DFT results

When Mg3Hg5S6Se2 (space group P3m1) is calculated with HSE, the computed band gap is 0.61 eV.
When Cd5S3Se2 (space group I-4m2) (under uniaxial strain of +2% in the [001] direction) is calculated with TPSS, the computed band gap is 0.94 eV.
When MgCoNi2C (space group P4/mmm) is calculated with SCAN, the computed band gap is 0.00 eV.
When BaGaAl (space group P4/nmm) is calculated with GGA-PBEsol, the computed band gap is 0.00 eV.